DFT results

Task: estimate the vdW-DF2 result for ordered Ag2Si0.5Ge0.5Te3 (space group #8) (remark: doubtful: it includes the strain energy of another functional's geometry).
Answer: enthalpy of mixing ΔH_mix from the Imm2 end members Ag2GeTe3 and Ag2SiTe3 -2.462 meV per atom